First-principles data

| crystal | system | method | remark | G(INT2, adduct) − G(separated reactants) at 25 °C [kJ mol⁻¹] |
|---|---|---|---|---|
| Si–O bond scission in SiF3-OSiH3, a molecular model of SiO2, via acidic hydrolysis with H3O⁺ in water | 1 additional explicit water molecule(s), etchant 1 mol/L, associative pathway | LC-ωPBE-D3(BJ)/SMD//B3LYP-D4 | this method missed its lab check; a structure keeps a stray imaginary mode; with so few waters the separated reactants lie too high, so the etchant seems too reactive | 80.0 |
| Si–N bond-breaking reaction between H3PO4 and Si(NHSiH3)(NH2)2-NH2 (silicon nitride in the cluster approximation) under aqueous conditions | with 3 extra explicit water molecules and 1 M etchant, via an associative route | LC-ωPBE-D3(BJ)/SMD//B3LYP-D4 | this method missed its lab check | -26.1 |